SiGe₅N₈ in R3̄m | TPSS | conduction-band effective mass: 0.31 m₀